Calculations on SnZnCu2SeSTe2 (space group Cm) with r²SCAN yield an enthalpy of mixing ΔH$_{mix}$ from the Fmm2 end members Cu$_2$ZnSnSe$_2$Te$_2$ and Cu$_2$ZnSnS$_2$Te$_2$ of -1.625 meV per atom.